First-principles data

GaOPS$_3$ (P1, no. 1) by DFT (r2SCAN) → atomic volume 21.1 Å³/atom